Task: estimate the r²SCAN+rVV10 result for Ba10N5ICl4 (R-3m).
Answer: average Bader charge of Ba 1.35 e, average Bader charge of N -1.86 e, average Bader charge of I -0.79 e and average Bader charge of Cl -0.85 e

Task: estimate the r²SCAN+rVV10 result for SrGa2Se4 (I422).
Answer: average Bader charge of Sr 1.56 e, average Bader charge of Ga 1.07 e and average Bader charge of Se -0.93 e

Task: estimate the r2SCAN result for ZrRh4Zn2Ge (P4/mmm).
Answer: average Bader charge of Zr 1.73 e, average Bader charge of Rh -0.71 e, average Bader charge of Zn 0.36 e and average Bader charge of Ge 0.39 e

Task: estimate the r2SCAN result for TlCuSb2S4 (Cmcm).
Answer: average Bader charge of Tl 0.65 e, average Bader charge of Cu 0.51 e, average Bader charge of Sb 1.27 e and average Bader charge of S -0.93 e

Q: What does r2SCAN give for Zr4Pt2O (Fd-3m)?
A: The average Bader charge of Zr is 1.57 e, the average Bader charge of Pt is -2.40 e and the average Bader charge of O is -1.48 e.

Task: estimate the r2SCAN result for Ce2Te7O17Cl2 (P2/c).
Answer: average Bader charge of Ce 2.51 e, average Bader charge of Te 2.42 e, average Bader charge of Cl -0.73 e and average Bader charge of O -1.21 e

Task: estimate the r2SCAN result for Ca2MgPt3Zn4 (P-4m2).
Answer: average Bader charge of Ca 1.43 e, average Bader charge of Mg 1.53 e, average Bader charge of Pt -1.53 e and average Bader charge of Zn 0.04 e

Task: estimate the r2SCAN result for Mg3GaAs3 (Pnma).
Answer: average Bader charge of Mg 1.64 e, average Bader charge of Ga 0.61 e and average Bader charge of As -1.84 e

Q: What does r²SCAN+rVV10 give for Tl2BeBr4 (P21/m)?
A: The average Bader charge of Tl is 0.71 e, the average Bader charge of Be is 1.68 e and the average Bader charge of Br is -0.78 e.

Q: What does r2SCAN give for Sr2Pt6BAs (I4mm)?
A: The average Bader charge of Sr is 1.43 e, the average Bader charge of Pt is -0.57 e, the average Bader charge of B is 0.39 e and the average Bader charge of As is 0.19 e.

Q: What does r2SCAN give for Sr5Ni2Bi (I4/mcm)?
A: The average Bader charge of Sr is 1.15 e, the average Bader charge of Ni is -1.79 e and the average Bader charge of Bi is -2.20 e.

Task: estimate the r²SCAN+rVV10 result for KBaInAs2 (C2/m).
Answer: average Bader charge of K 0.75 e, average Bader charge of Ba 1.30 e, average Bader charge of In 0.66 e and average Bader charge of As -1.35 e